1. amorphous In-Ga-O with In:Ga = 2:1, O atom (bonded to 4 In; 2.99 Å from the defect) at interstitial H (charge -1; as H on metal; nearest metals Ga at 1.6 Å, In at 2.1 Å, In at 2.6 Å, In at 3.2 Å and In at 3.5 Å): HSE06 on r2SCAN geometries (remark: such values missed their lab check; a learned potential made the glass; usually not the lowest form at this charge) C_Q (e²qQ/h) of ¹⁷O -2.30 MHz
2. amorphous In-Ga-O with In:Ga = 1:5, O atom (bonded to 1 In and 2 Ga at 1.81 to 2.25 Å), undefected host, quenched structure no. 8: HSE06 on r2SCAN geometries (remark: such values missed their lab check; a learned potential made the glass) C_Q (e²qQ/h) of ¹⁷O 5.55 MHz
3. amorphous Ga-Zn-O with Ga:Zn = 2:1, O atom (bonded to 2 Ga and 1 Zn; 3.00 Å from the defect) at an O vacancy holding one H (charge +1; as H on metal; the missing O was bonded to 2 Ga and 2 Zn; nearest metals Ga at 1.7 Å, Ga at 2.2 Å, Zn at 2.5 Å, Zn at 2.5 Å and Zn at 2.9 Å): r²SCAN (remark: such values missed their lab check; a learned potential made the glass) C_Q (e²qQ/h) of ¹⁷O 4.09 MHz, electric field gradient asymmetry parameter 0.60
4. amorphous Ga-Zn-O with Ga:Zn = 1:1, O atom (bonded to 2 Ga and 2 Zn at 1.88 to 2.06 Å), undefected host, quenched structure no. 3: r²SCAN (remark: such values missed their lab check; a learned potential made the glass; the sign means little, as η is near 1) C_Q (e²qQ/h) of ¹⁷O 3.16 MHz, electric field gradient asymmetry parameter 0.90